Calculated properties

1. monoclinic hafnia, N_O-Sn_Hf complex, charge state 0, total spin 1/2, O site with CN = 3 (avg. O–Hf 2.08 Å), point group ≈ C1: PBEsol on HSE06 geometries (remark: this charge is never the stable one) net spin on all the Hf atoms -0.01 electrons, net spin on all the N atoms 0.81 electrons, net spin on all the O atoms 0.20 electrons, net spin on all the Sn atoms 0.00 electrons
2. atomic I adsorbed on Ni/Si-terminated NiSi(111) precovered with 0.6 iPr-dad per nm², 1.54 nm² cell, iPr-dad: 1,4-diisopropyl-1,4-diazabutadiene: r²SCAN+rVV10//rev-vdW-DF2 (remark: the same calculation in rev-vdW-DF2 missed its lab check on clean surfaces; the clean surface's cell may differ in width) change in adsorption energy from the clean surface (positive if weaker) -0.11 eV
3. CH3CCH3 adsorbate on a Mo/Si-terminated (110) slab of tetragonal MoSi2: rev-vdW-DF2 (remark: this method missed its lab check) formation energy (against CH4(g) and H2(g)) 1.80 eV
4. NH3 on Si-terminated NbSi2(10-12) with 5.9 N atoms per nm² preadsorbed, surface cell area 1.53 nm²: RPBE//rev-vdW-DF2 (remark: the same calculation in rev-vdW-DF2 missed its lab check on clean surfaces; the surface itself rearranges; the layer rearranges into a lower form than its reference; an adsorbed state may be short-lived) adsorption energy (negative if bound) -0.74 eV, change in adsorption energy from the clean surface (positive if weaker) -0.28 eV
5. uncoated GaN(10-10) substrate, ordered monolayer of the thiol C6HF5S (R-SH → RS* + H*, R = pentafluorophenyl, H* on a surface anion): optB88-vdW on rev-vdW-DF2 geometries (remark: this kind of calculation missed its lab check) packing density with the lowest energy per molecule (out of 2.43, 3.04 and 4.06) 3.04 molecules/nm²
6. bixbyite indium(III) oxide [Ia-3], Mo_In-V_In complex, at In sites with 6 O neighbors (average 2.18 Å) and 6 O neighbors (average 2.19 Å), spin moment 1 μB in the +1 charge state and 0 μB in the 0 charge state: DD-r²SCAN + one-dimensional multiphonon theory with HSE06 coupling (remark: one charge is never the lowest (negative U); other routes probably dominate; such values missed their lab check badly, and real capture can be far faster) direct multiphonon capture cross-section at 300 K (electron capture at charge +1) 3.3e-15 cm²
7. H-precovered AlN(0001), reaction GaCl(g) + H* → GaHCl* (insertion in a surface bond) at a surface Al atom, H-covered to 0.75 monolayer, 1.00 nm² periodic surface cell: r²SCAN+rVV10 (remark: not checked against measurements; a lower path may exist; other bonds change too) activation barrier (from the start of the path) 2.48 eV, transition-state energy (relative to the separated reactants) -0.14 eV, reverse barrier 2.34 eV
8. aqueous reaction between the HF2⁻ anion and Si(OH)3-CH2SiH3 (a cluster analogue of SiC or SiCO) that breaks the Si–C linkage, 3 additional explicit water molecules, 1 M etchant, associative mechanism: PBE0-D3(BJ)/SMD//B3LYP-D4 (remark: this method missed its lab check) Gibbs energy of the reactant complex relative to the separated reactants (25 °C) 8.6 kJ/mol
9. amorphous Ga-Zn oxide (Ga:Zn = 1:2), O atom (bonded to 1 Ga and 2 Zn; 3.93 Å from the defect) at interstitial H (charge -1; as H on metal; nearest metals Ga at 1.5 Å, Ga at 2.6 Å, Zn at 2.9 Å, Zn at 3.0 Å and Ga at 3.1 Å): LAK on r²SCAN geometries (remark: such values missed their lab check; a learned potential made the glass; usually not the lowest form at this charge; includes a lasting rearrangement of the glass) quadrupole coupling C_Q of ¹⁷O 5.00 MHz
10. beta-gallium(III) oxide, Zn_Ga-V_O complex, charge -1, on the O site with 3 Ga at 1.84 to 1.94 Å and the Ga site with 6 O at 1.94 to 2.07 Å, atom: O with 3 Ga at 1.85 to 2.03 Å and 1 Zn at 2.06 Å, 2.1 Å from the defect: r²SCAN ΔSCF (remark: such values missed their lab check) core-level O 1s binding-energy shift (relative to the same site in the perfect crystal) -0.57 eV, core-level O 1s binding-energy shift (relative to the mean over O's sites in the perfect crystal) -0.46 eV, initial-state part of the O 1s shift (relative to the same site in the perfect crystal) -0.61 eV, final-state (screening) part of the O 1s shift (relative to the same site in the perfect crystal) 0.04 eV
11. gaseous NbCl5(thf), name: pentachloro(tetrahydrofuran)niobium: binary-encounter-Bethe (BEB) theory on G0W0 levels//ωB97X-D3(BJ) (remark: not checked against measurements) electron-impact ionization rate coefficient (Maxwellian electrons, kT = 2 eV) 6.9e-16 m³/s, electron-impact ionization rate coefficient (Maxwellian electrons, kT = 3 eV) 6.5e-15 m³/s, electron-impact ionization rate coefficient (Maxwellian electrons, kT = 5 eV) 4.5e-14 m³/s, electron-impact ionization rate coefficient (Maxwellian electrons, kT = 10 eV) 2.4e-13 m³/s
12. silicon carbide [P63mc], Cu interstitial at a 1SSF(4,2) on (0001), 6H polytype, Zhdanov notation read towards the Si face, charge state +1: DFT (r2SCAN) Bader charge of Cu (on the lowest site near the fault's middle) 0.32 e, distance from Cu to its nearest atom (on the lowest site near the fault's middle) 1.962 Å
13. amorphous phase of In-Ga-Zn-O with 10:1:1 cation stoichiometry, O atom (bonded to 2 In and 1 Ga; 2.80 Å from the defect) at an O vacancy holding one H (charge +1; as H on metal; the missing O was bonded to 2 In and 1 Ga; nearest metals Ga at 2.0 Å, In at 2.3 Å, In at 2.7 Å, Zn at 3.7 Å and Ga at 3.8 Å): HSE06 on r²SCAN geometries (remark: such values missed their lab check; a learned potential made the glass) quadrupole coupling C_Q of ¹⁷O -4.90 MHz
14. GaSb (F-43m) with C on 1.56% of the Sb sites (2.7×10²⁰ cm⁻³), periodic array of neutral dopants, at the undoped r2SCAN+rVV10 lattice, no spin-orbit coupling: LAK on r²SCAN geometries (remark: not checked against measurements) energy of the conduction valley at L relative to the band edge (undoped host) 0.129 eV, change on doping in the energy of the conduction valley at L relative to the band edge 0.076 eV, energy of the conduction valley at 0.81 of the way from Γ to X relative to the band edge (undoped host) 0.464 eV, change on doping in the energy of the conduction valley at 0.81 of the way from Γ to X relative to the band edge 0.117 eV
15. low-cristobalite SiO2(101) (single-silanol coverage: 4.9 nm⁻²), band of the bend of OH bonded to Si (mixed with the motion of the slab's own bonds; Si-O stretch of OH bonded to Si; the lower in wavenumber of 2 such; 2 modes per cell) at the reacting site after the step O-HfCl3* + HCOOH → O-HfCl2(O2CH)* + HCl (earlier: HfCl4 binds at O-H and loses Cl as HCl), cell area 1.6 nm²: DFT (PBEsol) (remark: not checked against measurements; another conformer than in r2SCAN+rVV10; the product may have lower forms; less sure, as it couples to atoms that were held; rough, from few k-points) infrared intensity (per cell, summed over both in-plane directions) 340 km/mol
16. amorphous In-Ga oxide (In:Ga = 1:5), O atom (bonded to 3 Ga at 1.82 to 1.88 Å) (the higher in coupling of 2 such), defect-free, quenched sample 4: r²SCAN with semicore states (remark: such values missed their lab check; a learned potential made the glass) quadrupole coupling C_Q of ¹⁷O 5.28 MHz
17. F-doped amorphous Ga-Zn-O (one F_O, Ga:Zn = 2:1): HSE06 (relaxed in HSE06) (remark: a learned potential made the glass; not checked against measurements; a lower hop is often missed; one hop doesn't show how mobile it is) standard deviation over sites of the lowest single-hop barrier (charge +1, F moves to another place) 0.36 eV
18. hafnium [P63/mmc], interstitial Be (Be_i) diffusion: PBEsol on r²SCAN geometries (remark: not checked against measurements; activation energies built on it missed their lab check) migration barrier (along [001]) 0.85 eV, migration barrier (in all three dimensions) 0.94 eV
19. monoclinic zirconium dioxide, Ir_Zr, charge +2, spin 3/2, about C1 symmetry, nucleus: O with 1 Ir at 1.94 Å and 3 Zr at 2.29 to 2.67 Å, 1.94 Å from the atom with the most spin: hybrid DFT (HSE06) net p spin on the atom (in its PAW sphere) 0.184 electrons
20. Se on Si's site near the interface of pseudomorphic Si0.75Ge0.25 on Si(001), 2.1 Å into the Si0.75Ge0.25 from interface 1, site bonded to 4 Si: hybrid DFT (HSE06) (remark: one site in one model; this method missed its lab check) transition level above valence band of Si0.75Ge0.25 (+2/+1) 0.30 eV, transition level below conduction band of Si0.75Ge0.25 (+2/+1) 0.61 eV, transition level above valence band of Si (+2/+1) 0.56 eV, transition level below conduction band of Si (+2/+1) 0.57 eV, transition level above valence band of Si0.75Ge0.25 (+1/0) 0.65 eV, transition level below conduction band of Si0.75Ge0.25 (+1/0) 0.26 eV
21. SrTiO3/CaTiO3 superlattice (perovskite structure, (001) orientation), 1/3 period, free-standing, orthorhombic Pmc2_1, apc ≤ bpc: DFT-LDA (remark: the same calculation in PBEsol on the r2SCAN+rVV10 structure missed its lab check) optical permittivity along a 6.31, optical permittivity along b 6.31, optical permittivity along c 6.29
22. gas-phase ligand exchange Cu(iPr-amd) + Al(N(CH3)2)3 → Cu(N(CH3)2) + Al(N(CH3)2)2(iPr-amd), iPr-amd: N,N'-diisopropylacetamidinate: PBE0-D3(BJ)//ωB97X-D3(BJ) (remark: not checked against measurements) reaction enthalpy at 298 K -30.2 kJ/mol
23. bulk solid CuO [P21/c], etch reaction CuO(s) + 2 Hacnac(g) → Cu(acnac)2(g) + H2O(g) (acnac = 4-iminopent-2-en-2-olate): RPBE//r²SCAN+rVV10 (remark: only r2SCAN+rVV10 has a lab check's verdict; r2SCAN+rVV10 distorts this crystal's cell) overall reaction energy per atom removed -0.33 eV
24. HZO [Pc], Cr_Hf, polar orthorhombic phase, Hf and Zr in alternate (001) planes, charge +1, spin 1/2, about C1 symmetry, nucleus: Zr with 7 O at 2.03 to 2.30 Å, 3.33 Å from the atom with the most spin: PBEsol on HSE06 geometries (remark: may be spin-contaminated) net spin on the atom (in its Voronoi cell) 0.007 electrons
25. gas-phase proton-transfer reaction Mo(CH3O)F5 + CH3OH → Mo(CH3O)2F4 + HF: CCSD(T)//ωB97X-D3(BJ) (remark: the same calculation in ωB97M-V missed its lab check on activation energies; its basis overbinds saddles with such heavy atoms, so the barrier is probably too low) activation enthalpy at 298 K (from separated reactants, singlet path) 31.4 kJ/mol
26. (SH + H)/Ge(100)-(2×1) with one pair on every dimer and all pairs oriented alike along the row, band of the antisymmetric C-H stretch of CH3 bonded to Si (6 modes per cell) at the reacting site after the step S-H* + SiMe3(NMe2) → S-SiMe3* + HNMe2, cell area 1.3 nm²: DFT (PBEsol) (remark: the product may have lower forms) mean length of the stretching bonds 1.103 Å
27. amorphous phase of In-Ga-Zn-O with 2:1:2 cation stoichiometry, O atom (bonded to 2 In, 1 Ga and 1 Zn at 1.91 to 2.28 Å), defect-free quenched configuration #7: r²SCAN with semicore states (remark: such values missed their lab check; a learned potential made the glass) quadrupole coupling C_Q of ¹⁷O 1.76 MHz
28. third transition state for hydrolysis of the Si-N bond of SiF3-N(CH3)2, a cluster model of SiCN, by water assisted by H3PO4 in aqueous solution, 3 further explicit waters, etchant at 1 mol/L, associative path; at this point: Si-O breaks and 2 H transfers: ωB97M-V/SMD//B3LYP-D4 Si-N Wiberg bond order (bond to the leaving group) 0.50, intrinsic atomic orbital charge on the central Si 1.98 e, intrinsic atomic orbital charge on the leaving N -0.50 e
29. Si3H8 adsorbed on Si-terminated tetragonal WSi2(112) precovered with 4.0 N(CH3)2 per nm², 1.24 nm² cell: rev-vdW-DF2 (remark: this method missed its lab check on clean surfaces) adsorption energy (negative if bound) -0.43 eV, change in adsorption energy from the clean surface (positive if weaker) 0.11 eV
30. molybdenum phosphide [P-6m2], freestanding (0001) thin film (t = 3.02 nm), 19-atomic-layer slab, Mo termination on both surfaces, ordered H overlayer adsorbed on the upper one at a coverage of 5.5 atoms/nm², 300 K, current ∥ [11-20], atomic-sphere projection: DFT (r2SCAN) share of the ballistic conductance (layer 12 from the top, P) 0.5 %, share of the ballistic conductance (layer 13 from the top, Mo) 8.1 %, share of the ballistic conductance (layer 14 from the top, P) 0.6 %, share of the ballistic conductance (layer 15 from the top, Mo) 8.8 %, share of the ballistic conductance (layer 16 from the top, P) 0.5 %, share of the ballistic conductance (layer 17 from the top, Mo) 11.9 %
31. CH3O adsorbed on Rh(111) precovered with 1.9 (MeCp) per nm², 1.57 nm² cell: optB88-vdW//rev-vdW-DF2 (remark: the same calculation in rev-vdW-DF2 missed its lab check on clean surfaces) formation energy (against CH4(g), H2O(g) and H2(g)) 0.88 eV
32. one P atom on free-standing monolayer 1H-WS2 with two S vacancies, one in each face and as close as they can be, where it lands: HSE06-D3(BJ) on r²SCAN+rVV10 geometries net spin moment 1 μB, calculated gap between the filled and empty levels at Γ (in a periodic sheet of 79 atoms) 1.14 eV